Task: estimate the MACE-MPA-0 (machine-learned potential) result for Ga6InSb7 [Imm2] (-0.75% uniaxial deformation along [010]).
Answer: volume 31 Å³/atom

Task: estimate the GFN1-xTB (tight binding) result for NbWMo2Se8 [P-6m2] (remark: doubtful: it relaxed to a cell whose proportions differ from the given one's by over 8%).
Answer: volume 19 Å³/atom